Formula	Space group	Functional	Remark	Result
Mg₂ZnHgSTe₃	Pmm2, #25	DFT (LDA)	-	hole mass (harmonic mean over directions) 0.517 m_e; shear modulus (Hill average) 14.31 GPa; Young's modulus (Hill average) 39.03 GPa; highest zone-centre vibration of the computed cell 343.1 cm⁻¹; energy of mixing from Mg2Hg2STe3 and Mg2Zn2STe3 in the Pmm2 structure -2.301 meV/atom; Poisson's ratio (Hill average) 0.364
AlBN₂	Cm, #8	DFT (r2SCAN)	doubtful	hole mass (harmonic mean over directions) 0.944 m_e